{"formula": "CaLaMg", "sg": "P4/nmm", "xc": "DFT (r2SCAN)", "unscreened plasma energy of free electrons [eV]": 3.19, "lowest plasmon [eV]": 9.87, "plasmonic quality −ε1/ε2 at 633 nm": 0.85, "sunlight absorbed by an opaque piece [%]": 32, "daylight through a 10 nm film [%]": 37, "width of hyperbolic range [eV]": 0.00}
{"formula": "Ca2Pd4GaSb3", "sg": "P-4m2", "xc": "DFT (r2SCAN)", "mean Bader basin volume (Ca) [Å³]": 14.8, "mean Bader basin volume (Pd) [Å³]": 22.4, "mean Bader basin volume (Ga) [Å³]": 17.9, "mean Bader basin volume (Sb) [Å³]": 25.7}
{"formula": "C12H12CoN4O4", "sg": "C2/c", "xc": "r²SCAN+rVV10", "field gradient Vzz (Co) [×10²¹ V/m²]": 9.64, "field gradient's asymmetry (Co)": 0.98, "quadrupole coupling size (Co) [MHz]": 97.9, "highest NQR line (Co) [MHz]": 18.8}
{"formula": "ErNiB4", "sg": "Pbam", "xc": "DFT (r2SCAN)", "elastic constant (C44) [GPa]": 115, "elastic constant (C55) [GPa]": 124, "elastic constant (C66) [GPa]": 214}
{"formula": "YScAgAu", "sg": "F-43m", "xc": "DFT (r2SCAN)", "formation energy [eV/atom]": -0.6}
{"formula": "RbBiF6", "sg": "R-3", "xc": "DFT (r2SCAN)", "bulk modulus [GPa]": 17}
{"formula": "SrPtAl11", "sg": "C2/m", "xc": "DFT (r2SCAN)", "colour CIELAB (L*)": 90, "colour CIELAB (a*)": 0.00, "colour CIELAB (b*)": 0.00, "colour CIELAB (C*)": 0.00}
{"formula": "MgPaPuO6", "sg": "P-31c", "xc": "r²SCAN+U", "formation energy [eV/atom]": -3.3}
{"formula": "Ti2Ru3Ge", "sg": "Cmmm", "xc": "DFT (r2SCAN)", "reflectance (450 nm) [%]": 59, "reflectance (550 nm) [%]": 56, "reflectance (633 nm) [%]": 55, "reflectance (650 nm) [%]": 56}
{"formula": "C10H24CoN2O16S2", "sg": "P-1", "xc": "r²SCAN+U+rVV10", "site moments (Co) [μB]": 2.62}
{"formula": "K2Tb2ZrS6", "sg": "C2/m", "xc": "r²SCAN+rVV10", "electron mass (along b) [m_e]": 0.48, "electron mass (at 3° from the normal to the bc plane) [m_e]": 0.79, "electron mass (at 3° from c) [m_e]": 1.6}
{"formula": "Sr2Ir4GaSi3", "sg": "P-4m2", "xc": "DFT (r2SCAN)", "resistivity times mean free path along worst axis [×10⁻¹⁶ Ω m²]": 32.8}